Simulation summary

Compound & Case & Functional & Remark & Result \\
\hline
hydrogen-passivated Si$_{0.5}$Ge$_{0.5}$(100)-2×1 surface (one H on each dimer atom) & C atom (in C2H5; bonded to 2 H and C, and to Si of the surface) of reacted C2H4 (turned into C2H5 (with H from the slab, on Si)), 0.82 nm⁻² coverage & r2SCAN+rVV10 & one random arrangement of the alloy; other products may be lower & C-H bond distance 1.10 Å; r(C-C) 1.53 Å; C(adsorbate)-Si(surface) bond distance 1.89 Å; vertical position with respect to the top non-H surface atom prior to adsorption 1.7 Å \\
Ti-doped Cu Σ5 (310)[001] symmetric tilt grain boundary (fcc) & 0.81 nm² per solute atom & DFT-PBEsol & the same calculation in r2SCAN missed its lab check & impurity segregation energy from substitutional solution in bulk copper, energetically most favourable site (negative if bound) -0.80 eV \\
an isolated pair of neutral Ru and Re atoms & lowest electronic state found, relative to the separate atoms & scalar-relativistic MP2 & not checked against measurements; lacks spin-orbit coupling, which matters here; less sure, as one determinant describes the pair poorly & E$_{int}$ at R = 1.8 Å -1.941 eV \\
RhAl/ZrO$_{2}$/RhAl capacitor (polar Pca2_1 (001) film, (110) electrodes, short-circuited) & 8 cation monolayers, single-domain state, abrupt contacts to CsCl-type RhAl strained onto the film, P defined relative to centrosymmetric cubic fluorite & RPBE on r2SCAN+rVV10 geometries & the same calculation in HSE06 missed its lab check & electron Schottky barrier height with polarization pointing away from the interface 1.44 eV; Φ$_{n}$ (P pointing toward the interface) 1.66 eV; φ$_{Bp}$ at the interface where P points from the electrode into the film 2.50 eV; hole SBH at the interface on the head side of the polarization vector 2.29 eV \\
the reaction CO* → C* + O* on Si-terminated tetragonal WSi2(112) & - & RPBE//rev-vdW-DF2 & the surface itself rearranges & activation energy (E$_{a}$) relative to the adsorbed reactant state 1.13 eV; E$_{TS}$ − E(gas-phase reactant) 0.73 eV \\
amorphous In-Ga-Zn-O (In:Ga:Zn = 5:1:3) & In atom (bonded to 6 O; to 5 O without the defect; 3.36 Å from the defect) at an O vacancy holding two H (charge 0; as two H on metals; the missing O was bonded to 3 In and 1 Ga; nearest metals Ga at 1.9 Å, In at 2.3 Å, In at 2.3 Å, In at 2.4 Å and In at 3.5 Å) & DFT (r2SCAN) & not checked against measurements; a learned potential made the glass; with the core hole its sign may differ & initial-state In 1s binding energy relative to the average for indium in the defect-free film -0.49 eV; initial-state indium 1s core-electron binding energy minus that of the same atom without the defect -0.41 eV \\
H$_{2}$ adsorbed on the O-precovered (14.5 nm⁻²), Si-terminated (112) surface of tetragonal MoSi$_{2}$ & A = 1.24 nm² & optB88-vdW//rev-vdW-DF2 & the same calculation in rev-vdW-DF2 missed its lab check on clean surfaces; the surface itself rearranges; the layer has a lower arrangement that the search missed; may include a further rebuilding of the surface & adsorption energy E$_{ads}$ (negative = bound) -0.12 eV; ΔE$_{ads}$ relative to the clean surface (positive = weaker adsorption) -0.04 eV \\
gaseous IrO⁻ & triplet, anion of: iridium monoxide & ωB97X-D3(BJ) & - & Hirshfeld charge of the iridium atom -0.59 e; Hirshfeld charge of the oxygen atom -0.41 e; net Hirshfeld spin population at the Ir site 1.51; net Hirshfeld spin population at the O site 0.49 \\
gaseous Ge(OH)(dmamp) & name: (1-dimethylamino-2-methyl-2-propoxo)(hydroxo)germanium & ωB97X-D3(BJ) & - & E$_{ZPE}$ 5.890 eV \\
TiBr + Br channel of gas-phase TiBr$_{2}$ dissociation & - & CCSD(T)//ωB97X-D3(BJ) & not checked against measurements & bond strength (BDE, 0 K) 4.50 eV \\
CF3COOH adsorbed on bare Co(0001) & coverage 1.19 per nm², intact & vdW-DF2 & the same calculation in r2SCAN+rVV10 missed its lab check & adsorption energy (negative if bound) -0.18 eV \\
bare a-InGaZnO$_{4}$ surface & C atom (in C6H15InN; bonded to 2 H, C and In) of reacted (3-dimethylaminopropyl)dimethylindium (split into C6H15InN (on O) and CH3 (on In)), 0.86 nm⁻² coverage & PBEsol ΔSCF on r2SCAN+rVV10 geometries & its lab check passed, but had no case like this; one small patch, and a learned potential made the glass; other products may be lower & C 1s binding energy (referenced to the vacuum level of the adsorbate-free surface, calibrated to one measured line) 289.69 eV \\
interstitial hydrogen in amorphous indium gallium zinc oxide (In:Ga:Zn = 3:1:2) & 168-atom cell, configuration 4, Fermi energy at the conduction band edge, ½H$_{2}$ reference & DD-PBE0 & a learned potential made the glass; not checked against measurements; includes a lasting rearrangement of the glass & formation energy at the energetically preferred site for a hydroxyl beside a pair of trapped electrons, net charge -1 -0.25 eV \\
RuCl2(CO)* → RuCl2* + CO* on Ru(0001) & - & RPBE//rev-vdW-DF2 & this method puts whole depositions too far uphill & reaction energy for separately adsorbed reactants and products -0.68 eV \\
OH-terminated α-cristobalite SiO$_{2}$(101) with 4.9 single Si-OH groups per nm² & band of the O-H stretch of weakly hydrogen-bonded OH bonded to Si (one mode per cell) at the reacting site before the step O-H* + SiH2I2 → O-SiH2I* + HI, simulation cell of 1.6 nm² & DFT-PBEsol & - & average bond length for the stretching mode 0.985 Å \\
Al(CH3CH(CH3)O)(N(CH3)2) adsorbed on Al-terminated Al3Ti(110) & - & rev-vdW-DF2 & - & net Bader charge of the adsorbate -0.77 e; adsorption-induced work function change at a coverage of one adsorbate per 1.4 nm² -0.93 eV; highest adsorbate normal-mode frequency (harmonic approximation) 3023 cm^-1 \\